[rev-vdW-DF2] the reaction Rh(CH3C(O)CHC(CH2)O)(acac)* → Rh(acac)* + CH3C(O)CHC(CH2)O* on Rh(111), acac: acetylacetonate (remark: this method puts whole depositions too far uphill): ΔE_rxn (species adsorbed separately) = 0.93 eV
[HSE06-D3(BJ)//r²SCAN+rVV10] amorphous Si3N4 with 4.3 NH2 and 4.3 NH per nm², reaction N-H* + Hf(OtBu)4 → N-Hf(OtBu)3* + tBuOH (Hf(OtBu)4 = tetrakis(tert-butoxo)hafnium) at a full inhibitor layer of acetic acid (bound by AcOH + NH2* → C2H3O2* + NH3; 4.3 per nm²), 1.16 nm² cell (remark: not checked against measurements; its edge-sharing tetrahedra may be unusually reactive; one patch of a glass that a learned potential made; the slab has a lower form): ΔE, separated reactants → separated products = 1.23 eV
[rev-vdW-DF2] elementary step CH3C(CH3)CH3* + * → CH3C(CH2)CH3* + H* on tetragonal WSi2(112) with Si termination (remark: not checked against measurements): ΔE_rxn (species adsorbed separately) = 0.25 eV
[rev-vdW-DF2//r²SCAN+rVV10] methylated amorphous SiO2 (a model of SiOCH), with 2.8 Si-CH3 and 1.4 OH per nm², reaction O-H* + SiH(NMe2)3 → O-Si(NMe2)3* + H2 (SiH(NMe2)3 = tris(dimethylamino)silane), 1.45 nm² cell (remark: not checked against measurements; one patch of a glass that a learned potential made; the slab may have a lower form): adsorbed-product state energy with respect to the isolated reactants = -1.72 eV, ΔE, separated reactants → separated products = -1.63 eV, E_des of the gaseous product = 0.09 eV